DFT results

compound & space group & case & theory & remark & result \\
\hline
indium orthovanadate-V & - & self-trapped hole (STH) & r2SCAN meta-GGA & - & trapping energy 0.20 eV; level above valence band 0.80 eV; distortion energy 0.60 eV \\
AgMgGaSe3 & Cm & self-trapped electron & r2SCAN+rVV10 & no self-trapped carrier was found & trapping energy 0.00 eV \\
Cu3P4S3Br3 & Pnma & self-trapped electron & r2SCAN meta-GGA & - & trapping energy 0.34 eV; level below conduction band 0.84 eV; distortion energy 0.50 eV; hopping barrier 0.34 eV \\
BaSi$_2$O$_2$N$_2$ & Pbcn, orthorhombic & self-trapped hole (STH) & r2SCAN meta-GGA & - & trapping energy 0.62 eV; level above valence band 1.70 eV; distortion energy 1.08 eV; hopping barrier 0.05 eV \\
orthorhombic distrontium silicide & - & self-trapped hole (STH) & r2SCAN meta-GGA & no self-trapped carrier was found & trapping energy 0.00 eV \\
lanthanum copper oxyselenide & P4/nmm, tetragonal & electron self-trapping & r2SCAN meta-GGA & no self-trapped carrier was found & trapping energy 0.00 eV \\
C$_6$H$_5$Cu$_2$N$_5$ & P2$_1$/c, monoclinic & self-trapped hole (STH) & r2SCAN+rVV10 & no self-trapped carrier was found & trapping energy 0.00 eV \\
AgInP2Se6 & P-31c & self-trapped electron & r2SCAN+rVV10 & no self-trapped carrier was found & trapping energy 0.00 eV \\
ordered ZnSe$_{0.5}$S$_{0.5}$ & P3m1, trigonal & electron self-trapping & r2SCAN meta-GGA & no self-trapped carrier was found & trapping energy 0.00 eV \\
Cu$_2$MgSnTe$_4$ & I$\bar{4}$2m, tetragonal & electron self-trapping & r2SCAN+rVV10 & no self-trapped carrier was found & trapping energy 0.00 eV \\
scheelite-type barium molybdate(VI) & - & electron self-trapping & r2SCAN meta-GGA & - & trapping energy 0.88 eV; level below conduction band 1.95 eV; distortion energy 1.07 eV; hopping barrier 0.38 eV \\
tetragonal yttrium oxide fluoride & P4/nmm, tetragonal & self-trapped hole (STH) & r2SCAN meta-GGA & - & trapping energy 0.90 eV; level above valence band 2.54 eV; distortion energy 1.64 eV; hopping barrier 0.06 eV \\
YSnF7 & P21/c & self-trapped hole & r2SCAN meta-GGA & - & trapping energy 1.95 eV; level above valence band 4.32 eV; distortion energy 2.37 eV \\
α-arsenic(III) selenide & - & self-trapped hole (STH) & r2SCAN+rVV10 & no self-trapped carrier was found & trapping energy 0.00 eV \\
BaMg$_2$P$_2$ & P$\bar{3}$m1, trigonal & electron self-trapping & r2SCAN+rVV10 & no self-trapped carrier was found & trapping energy 0.00 eV \\
C$_{12}$H$_{10}$Cl$_2$CsN$_2$O$_4$ & P$\bar{1}$, triclinic & electron self-trapping & r2SCAN+rVV10 & no self-trapped carrier was found & trapping energy 0.00 eV \\